First-principles data

(O2)_i in a-GaZnO (Ga:Zn = 1:5), at a site beside a void where it rests at charge 0 as a triplet O2 molecule, with O bonded to no metal, and O bonded to Zn at 2.38 Å, Fermi level at the conduction band minimum, against O2 gas; HISS (remark: a learned potential made the glass; not checked against measurements, and a related check on crystals missed; without dispersion; one site in one model); energy of formation for charge state 0: 0.54 eV; energy of formation for charge state -1: -1.14 eV
tetragonal Mo2B, r2SCAN structure; PBEsol + Boltzmann transport with a constant mean free path (remark: the same calculation in r2SCAN missed its lab check; the lattice has imaginary phonons at 295 K in one or more functionals); apparent Hall density at T = 295 K based on the magnitude of the average RH: 6.94 ×10²² cm⁻³; 295 K Hall mobility per nm of MFP: 1.22 cm²/Vs